DFT results

r2SCAN gives MnCoAl2 in Fm-3m (no spin) a density of 5.96 g/cm³, a cohesive energy of 3.94 eV/atom and a states at Fermi level of 1.647 per eV per atom. HSE06 gives Rb2Sb4S7 in P21/c a calculated least direct gap of 1.94 eV.